RPBE at r²SCAN's lattice run on Si, Bi_Si–C_Si complex, charge 0, C3v symmetry, local vibrational mode: the only one, 2-fold degenerate finished: harmonic wavenumber for a supercell of 64 lattice sites with single-k-point sampling = 683 cm^-1
PBEsol run on α-cristobalite SiO₂(101) surface with 4.9 single silanol groups per nm², band of the Si-O stretch of OH bonded to Si (mixed with the motion of the slab's own bonds; one mode per cell) at the reacting site after the step O-HfCl3* + H2S → O-HfCl2(SH)* + HCl (earlier: HfCl4 binds at O-H and loses Cl as HCl), slab model with a cell area of 1.6 nm² (remark: such values missed their lab check in r2SCAN+rVV10; the product may have lower forms) finished: harmonic normal-mode frequency = 935 cm^-1
r²SCAN+rVV10 run on β-Si₃N₄(0001) with 6.0 NH₂/nm² and 6.0 NH/nm², gain peak (mostly the C-O stretch of CO bonded to Mo; the lower in wavenumber of 2 such) in the infrared difference spectrum (after less before, reacting groups only, field normal to the surface, 20 cm-1 line width) of the step Mo(CO)6 → Mo(CO)5* + CO, slab model with a cell area of 1.5 nm² (remark: such values missed their lab check in r2SCAN+rVV10; the product may have lower forms) finished: harmonic normal-mode frequency = 2015 cm^-1